Ir1 O12 Y6 (R-3, rhombohedral) / Meep, on r²SCAN with the gap of HSE06 / WGP extinction ratio at 193 nm: 13.6 dB / transmittance of the wire-grid polariser at a wavelength of 193 nm: 40 %
Co3InSn2 (P6/mmm), gap: HSE06, wavelength: 193, period: 100, width: 30, height: 150 / Meep, on r²SCAN+rVV10 / WGP extinction ratio at 193 nm: 18.1 dB / transmittance of the wire-grid polariser at a wavelength of 193 nm: 32 %
V2P (Pnma) / Meep, on r²SCAN / WGP extinction ratio at 193 nm: 23.1 dB / transmittance of the wire-grid polariser at a wavelength of 193 nm: 34 %
dicalcium nitride (R-3m, rhombohedral) / Meep, on r²SCAN / WGP extinction ratio at 193 nm: 11.9 dB / transmittance of the wire-grid polariser at a wavelength of 193 nm: 29 %